Computed values

We ran MN15-L on NaLi$_2$CrO$_4$ (I$\bar{4}$2m, no. 121) and found that its density of states within about 0.2 eV of the Fermi energy is 0.402 states/eV per atom, its near-E$_F$ spin polarization is 100 % and its highest spin magnetic moment among all atomic sites is 1.262 Bohr magnetons.

We ran DFT-PBEsol on Ca2Al3Ga5 (Amm2) (+3% biaxial strain in the (010) plane, other dimensions held) and found that its density of states within about 0.2 eV of the Fermi energy is 0.239 states/eV per atom, its total energy per atom referenced to zero strain is 15.11 meV per atom and its ⟨σ$_∥$⟩ (tension positive) is 3.754 GPa.

When Mo$_4$AuGeC$_2$ (P$\bar{6}$m2, no. 187) is calculated with HISS, the density of states within about 0.2 eV of the Fermi energy is 0.380 states/eV per atom.

We ran DFT (r2SCAN) on La$_2$Cd$_2$Ge (Cmcm, no. 63) and found that its density of states within about 0.2 eV of the Fermi energy is 0.806 states/eV per atom.